| Formula | Space group | System | experiment | Method | Remark | Calculated band gap [eV] |
|---|---|---|---|---|---|---|
| Al$_3$Au$_4$ | I4/mmm | under +3.6% shear between [110] and [001] | - | HSE06 | - | 0.00 |
| FePd | I41/amd | +1% biaxial strain in the (001) plane | - | HSE06 | - | 0.00 |
| ordered Mg$_{0.5}$Hg$_{0.5}$Se | P$\bar{4}$m2 | - | - | HSE03 | - | 1.31 |
| ordered In$_{0.25}$Al$_{0.75}$Sb | P$\bar{4}$3m | - | - | WC | - | 0.79 |
| Re$_2$S$_2$TeSe | Imm2 | - | - | r2SCAN | - | 0.00 |
| GaZn$_2$AgSe$_4$ | I$\bar{4}$2m | uniaxially strained by +2.4% along [110] | - | HSE06 | - | 1.72 |
| Ta3MoSnP3 | Amm2 | - | - | PBEsol | - | 0.00 |
| VPt2Ni2 | C2/m | - | - | r2SCAN | - | 0.00 |
| In5Ga2As7 | I-4m2 | - | - | B1WC | - | 0.35 |
| 2H-AlCuO$_2$ | - | (11$\bar{2}$0)-plane biaxial strain: -2% | - | HSE06 | - | 3.73 |
| CN | Pnnm | (010)-plane biaxial strain: +0.8% | - | RS-DDH | - | 5.42 |
| PbSn$_2$Si | R3m | - | - | r2SCAN+rVV10 | - | 0.00 |
| SnZn$_2$GeN$_4$ | Pc | - | - | r2SCAN | - | 1.29 |
| ZnRb$_2$F$_6$ | Fm$\bar{3}$m | lattice fixed to that of Rb$_2$HgF$_6$ | - | r2SCAN+SOC | doubtful: a missing or small moment may come from starting with too little spin, or none | 0.00 |
| Pt$_3$Ti$_5$ | P$\bar{4}$m2 | - | - | LAK | - | 0.00 |
| Hg$_3$NBr$_3$ | Pm | - | - | HSE06 | - | 1.24 |
| In$_2$Ag$_3$LiCl$_6$ | C2 | - | - | PBEsol | - | 2.14 |
| SrGeSSe | P4/mmm | - | - | TPSSh | - | 1.15 |
| SrSiO3 | Pm-3m | -2.4% uniaxial strain along [110] | - | HSE06 | - | 4.79 |
| Cs2NaTaTeSe3 | Cm | - | - | HSE06 | - | 2.52 |
| Zn$_2$Mg$_2$S$_3$Te | R3m | (0001)-plane biaxial strain: -0.75% | - | PBEsol+D3(BJ) | - | 0.17 |
| anatase-type SnO$_2$ | - | - | SnO2 (rutile, P42/mnm): band gap 3.5 eV | PBE0 | - | 4.20 |
| Al3PSb2 | P3m1 | - | - | LDA | doubtful: the gap is so narrow that the bands may be crossed or inverted | 0.05 |
| InPt$_2$Mg | Pmm2 | - | - | SCAN | - | 0.00 |
| AuTi$_4$AsC$_2$ | P$\bar{6}$m2 | - | - | OFR2 | - | 0.00 |
| SnCd$_2$LaGe | I4mm | - | - | AM05 | - | 0.00 |
| MgO | Cmc21 | - | MgO (Fm-3m): band gap 7.6 eV | revPBE0 | - | 5.97 |
| Bi$_2$SrBaO$_2$S$_3$ | Cm | - | - | HSE06 | - | 2.25 |
| K2HgTe2 | I4/mmm | - | - | evGW0@r2SCAN | - | 3.32 |
| BiPbO$_2$F | P2$_1$/m | - | - | HSE06 | - | 3.27 |
| LaSeO$_3$F | P$\bar{1}$ | uniaxially strained by -3% along [001] | - | M08-SO | - | 8.41 |
| Al$_2$ZnY$_3$ | P4/mmm | lattice fixed to that of Sc$_3$ZnAl$_2$ | - | HSE06 | - | 0.00 |